First-principles data

Ag2BaSnSe4(010)/PbBi2S4(100) heterojunction
functional: r2SCAN+rVV10 with HSE06 band edges
VBO (film − the substrate): 0.77 eV